Y2O3 [P21/m], +0.75% biaxial strain in the (010) plane by PBE → effective mass of electrons 1.00 m_e
Pb2ZnS2Se [P3m1] by PET-OMAD-S (machine-learned potential) (remark: without LO-TO splitting) → highest phonon wavenumber at q = 0 (without LO–TO splitting) 259 1/cm
SnCu3O4 [P3m1] by PET-OMat-S (machine-learned potential) → cell volume per atom 13.5 Å³ per atom
TiSiN2O [Cc] by HSE06+D3(BJ)-ATM → computed minimum direct energy gap 3.812 eV
Tl4Ga4SSe7 [Pm], +3% biaxial strain in the (001) plane by rev-vdW-DF2 → cell volume per atom 28.4 Å³ per atom
WMoSTe3 [P3m1], -2% uniaxial strain along [1-100] by rVV10 → a-axis length 3.444 Å, length of lattice vector c 13.87 Å, density 7.997 g/cm³, average nearest-neighbour interatomic distance 2.649 Å, shortest Mo nearest-neighbour distance 2.731 Å, longest center-to-vertex distance in the Mo coordination polyhedron 2.750 Å
InGaS3 [Cm] by LDA → shortest S nearest-neighbour distance 2.288 Å, longest center-to-vertex distance in the S coordination polyhedron 2.671 Å
Fe2P-type Pt2Ge [P-62m], +0.75% uniaxial strain along [1-100] by PBEsol → cell volume per atom 15.2 Å³ per atom
Li2PdO2 [Immm], -2.25% uniaxial strain along [010] by PBE → computed minimum direct energy gap 1.809 eV
MoCr2Si6 [C222], +1% biaxial strain in the (001) plane by PBE → E_strain 2.995 meV per atom, mean in-plane stress σ∥ (positive = tensile) 3.860 GPa
SrNi2As2 [I4/mmm], +1.2% biaxial strain in the (001) plane by PBE → strain perpendicular to the (001) plane -2.754 %
CoNiSn8 [C222] by PBE (remark: doubtful: it includes the strain energy of another functional's geometry) → E_form -0.05 eV atom⁻¹